1. Zr2Fe3Ge(20-23) slab [P6_3/mmc, no. 194]: r2SCAN surface formation energy 2.3 J/m^2
2. AlZr3N2(10-12) slab [P6_3/mmc, no. 194]: r2SCAN+rVV10 surface formation energy 2.1 J/m^2
3. Rb8Na16TaSb7Se32 [I-42m], (112) surface: r2SCAN surface formation energy 0.3 J/m^2
4. Zr4MnCu(312) slab [I422, no. 97]: r2SCAN surface formation energy 1.7 J/m^2